Calculated properties

| Compound | Symmetry | Theory | Result |
|---|---|---|---|
| HfZrPd2Au2In2 | P-4m2, No. 115 | r²SCAN | absorptive part of the interband relative permittivity at 3 eV 12; absorptive part of the interband relative permittivity at 5 eV 12 |
| Ba2Mo3As3 | P-6m2, No. 187 | r²SCAN | absorptive part of the interband relative permittivity at 0.5 eV 8.7; absorptive part of the interband relative permittivity at 0.75 eV 5.6; absorptive part of the interband relative permittivity at 1 eV 6.7; absorptive part of the interband relative permittivity at 1.25 eV 7.2; absorptive part of the interband relative permittivity at 1.5 eV 8.6; absorptive part of the interband relative permittivity at 2 eV 13 |
| Sr2Pt2Zn3 | C2/m, No. 12 | r²SCAN | absorptive part of the interband relative permittivity at 3 eV 7.4; absorptive part of the interband relative permittivity at 5 eV 4.8 |
| Hf2PdCu | P4/mmm | r²SCAN | absorptive part of the interband relative permittivity at 3 eV 5.9; absorptive part of the interband relative permittivity at 5 eV 10 |
| Cu4ZnS4 | I-42m, No. 121 | r²SCAN | absorptive part of the interband relative permittivity at 3 eV 3.0; absorptive part of the interband relative permittivity at 5 eV 5.0 |
| Sc2Se | C2/m | r²SCAN | absorptive part of the interband relative permittivity at 3 eV 8.6; absorptive part of the interband relative permittivity at 5 eV 6.2 |
| SrCa2LaPt | P4/mmm | r²SCAN | absorptive part of the interband relative permittivity at 0.5 eV 51; absorptive part of the interband relative permittivity at 0.75 eV 33; absorptive part of the interband relative permittivity at 1 eV 23; absorptive part of the interband relative permittivity at 1.25 eV 21; absorptive part of the interband relative permittivity at 1.5 eV 18; absorptive part of the interband relative permittivity at 2 eV 9.8 |
| AuSn4SeS2 | P2/m, No. 10 | r²SCAN | absorptive part of the interband relative permittivity at 0.5 eV 65; absorptive part of the interband relative permittivity at 0.75 eV 34; absorptive part of the interband relative permittivity at 1 eV 31; absorptive part of the interband relative permittivity at 1.25 eV 32; absorptive part of the interband relative permittivity at 1.5 eV 32; absorptive part of the interband relative permittivity at 2 eV 23 |
| PdPtZn3Sn2 | P63/mmc | r²SCAN | absorptive part of the interband relative permittivity at 3 eV 9.4; absorptive part of the interband relative permittivity at 5 eV 7.8 |
| La2Ir2In3 | C2/m, No. 12 | r²SCAN | absorptive part of the interband relative permittivity at 3 eV 16; absorptive part of the interband relative permittivity at 5 eV 8.8 |
| CaFeSi3 | I4mm, No. 107 | r²SCAN | absorptive part of the interband relative permittivity at 3 eV 12; absorptive part of the interband relative permittivity at 5 eV 12 |
| ScCu5Zn2 | P4/mmm, No. 123 | r²SCAN | absorptive part of the interband relative permittivity at 3 eV 12; absorptive part of the interband relative permittivity at 5 eV 5.4 |
| Mg2Pd4Sn3 | C2/m, No. 12 | r²SCAN | absorptive part of the interband relative permittivity at 0.5 eV 67; absorptive part of the interband relative permittivity at 0.75 eV 42; absorptive part of the interband relative permittivity at 1 eV 31; absorptive part of the interband relative permittivity at 1.25 eV 17; absorptive part of the interband relative permittivity at 1.5 eV 14; absorptive part of the interband relative permittivity at 2 eV 15 |
| C15b PrMgNi4 | - | r²SCAN | absorptive part of the interband relative permittivity at 0.5 eV 66; absorptive part of the interband relative permittivity at 0.75 eV 65; absorptive part of the interband relative permittivity at 1 eV 53; absorptive part of the interband relative permittivity at 1.25 eV 32; absorptive part of the interband relative permittivity at 1.5 eV 30; absorptive part of the interband relative permittivity at 2 eV 17 |
| Zr3Ni2 | P4/mbm, No. 127 | r²SCAN | absorptive part of the interband relative permittivity at 3 eV 14; absorptive part of the interband relative permittivity at 5 eV 8.0 |
| Sc4Cu2Ga5 | P2/m, No. 10 | r²SCAN | absorptive part of the interband relative permittivity at 0.5 eV 75; absorptive part of the interband relative permittivity at 0.75 eV 51; absorptive part of the interband relative permittivity at 1 eV 34; absorptive part of the interband relative permittivity at 1.25 eV 21; absorptive part of the interband relative permittivity at 1.5 eV 18; absorptive part of the interband relative permittivity at 2 eV 16 |
| La2AuZn | Pmma, No. 51 | r²SCAN | absorptive part of the interband relative permittivity at 0.5 eV 76; absorptive part of the interband relative permittivity at 0.75 eV 40; absorptive part of the interband relative permittivity at 1 eV 28; absorptive part of the interband relative permittivity at 1.25 eV 26; absorptive part of the interband relative permittivity at 1.5 eV 21; absorptive part of the interband relative permittivity at 2 eV 20 |
| La3RhAl | C2/m | r²SCAN | absorptive part of the interband relative permittivity at 0.5 eV 78; absorptive part of the interband relative permittivity at 0.75 eV 51; absorptive part of the interband relative permittivity at 1 eV 34; absorptive part of the interband relative permittivity at 1.25 eV 29; absorptive part of the interband relative permittivity at 1.5 eV 29; absorptive part of the interband relative permittivity at 2 eV 21 |
| LuAu3 | Pmmn, No. 59 | r²SCAN | absorptive part of the interband relative permittivity at 0.5 eV 66; absorptive part of the interband relative permittivity at 0.75 eV 62; absorptive part of the interband relative permittivity at 1 eV 30; absorptive part of the interband relative permittivity at 1.25 eV 22; absorptive part of the interband relative permittivity at 1.5 eV 17; absorptive part of the interband relative permittivity at 2 eV 15 |
| Cu3Rh3S8 | R-3m, No. 166 | r²SCAN | absorptive part of the interband relative permittivity at 0.5 eV 42; absorptive part of the interband relative permittivity at 0.75 eV 18; absorptive part of the interband relative permittivity at 1 eV 7.5; absorptive part of the interband relative permittivity at 1.25 eV 10; absorptive part of the interband relative permittivity at 1.5 eV 11; absorptive part of the interband relative permittivity at 2 eV 11 |
| MgZrIr2 | P4/mmm, No. 123 | r²SCAN | absorptive part of the interband relative permittivity at 3 eV 11; absorptive part of the interband relative permittivity at 5 eV 14 |
| BaIr2B2 | I4/mmm, No. 139 | r²SCAN | absorptive part of the interband relative permittivity at 0.5 eV 19; absorptive part of the interband relative permittivity at 0.75 eV 12; absorptive part of the interband relative permittivity at 1 eV 8.9; absorptive part of the interband relative permittivity at 1.25 eV 7.6; absorptive part of the interband relative permittivity at 1.5 eV 10; absorptive part of the interband relative permittivity at 2 eV 8.8 |
| CoIrSi | P4/nmm, No. 129 | r²SCAN | absorptive part of the interband relative permittivity at 0.5 eV 25; absorptive part of the interband relative permittivity at 0.75 eV 26; absorptive part of the interband relative permittivity at 1 eV 27; absorptive part of the interband relative permittivity at 1.25 eV 24; absorptive part of the interband relative permittivity at 1.5 eV 25; absorptive part of the interband relative permittivity at 2 eV 25 |
| WSe2 | C2/m | r2SCAN+rVV10 | absorptive part of the interband relative permittivity at 3 eV 8.0; absorptive part of the interband relative permittivity at 5 eV 12 |